formula, symmetry, functional, result
Li2Hg3, P4/mbm, r²SCAN, mass density 10.36 g cm⁻³; energy above the convex hull of competing phases 29 meV atom⁻¹; E_coh 1.20 eV atom⁻¹; density of states at the Fermi level 0.28 per eV per atom
rock-salt SnS, Fm-3m, vdW-DF-cx, magnetization M 0.0 μB per atom